Calculated properties

According to r2SCAN+rVV10, KNaSnS2 (C2/m, #12) has a hole mass (at 4° from c) of 1.9 m_e, a hole mass (along b) of 3.9 m_e and a hole mass (at 4° from the normal to the bc plane) of 12 m_e.

At the r2SCAN level, PaPuS4 (P4/mmm, #123) shows a nearest neighbours (Pa–S) of 2.79 Å and a nearest neighbours (Pu–S) of 2.86 Å.

According to r2SCAN, Zn2Ga6Sn (P4/mmm) has a resistivity times mean free path along worst axis of 10.2 ×10⁻¹⁶ Ω m².

According to r2SCAN, LaAl12 (I4/mmm, #139) has a shear modulus of 35.4 GPa, a Young's modulus of 93.1 GPa, a Poisson ratio of 0.31, a density of 3.33 g/cm³, a hydrostatic bulk modulus of 83.1 GPa and a universal anisotropy index of 0.38.

According to r2SCAN, Zr3BiN (Cmcm, #63) has a formation energy of -1.01 eV per atom.

According to r2SCAN, TeSe2O6 (P21/c, #14) has an electron mass (along b) of 0.27 m_e, an electron mass (at 20° from the normal to the bc plane) of 0.39 m_e and an electron mass (at 20° from c) of 1.2 m_e.

At the r2SCAN level, Ca2Ir2Zn (C2/c, #15) shows a nearest neighbours (Ir–Ir) of 2.52 Å, a nearest neighbours (Ir–Zn) of 2.54 Å and a nearest neighbours (Ca–Ir) of 2.98 Å.

In experiments on MnTe (P63/mmc), the formation enthalpy is -26.2 kcal/mol (298 K, vaporisation measurements). According to r2SCAN+rVV10, hexagonal manganese monotelluride has a formation energy of -0.56 eV per atom.

According to r2SCAN, Mg5Au4Sn (P4/mmm) has a volume of 18.7 Å³ per atom.

According to r2SCAN+U, NaSrTiF6 (P212121, #19) has a mean Bader charge (Na) of 0.91 e, a mean Bader charge (Sr) of 1.75 e, a mean Bader charge (Ti) of 2.20 e and a mean Bader charge (F) of -0.81 e.

At the r2SCAN level, Nb2CS MAX phase shows a mean Bader charge (Nb) of 1.57 e, a mean Bader charge (C) of -1.88 e and a mean Bader charge (S) of -1.25 e.

According to r2SCAN, barium zinc oxide (P3121, #152) has a quadrupole coupling size (Zn) of 18.6 MHz, a highest NQR line (Zn) of 5.47 MHz, a field gradient Vzz (O) of 7.10 ×10²¹ V/m², a field gradient's asymmetry (O) of 0.14, a quadrupole coupling size (O) of 4.40 MHz and a highest NQR line (O) of 1.31 MHz.